{"formula": "Zr4SiGe7", "sg": "Cm", "xc": "r2SCAN", "avg. distance from Si to its 8 NNs [Å]": 2.767, "avg. distance from Ge to its 8 NNs [Å]": 2.797}
{"formula": "Li3Rh6Si2Ge", "sg": "Immm", "xc": "r2SCAN", "avg. distance from Si to its 8 NNs [Å]": 2.492}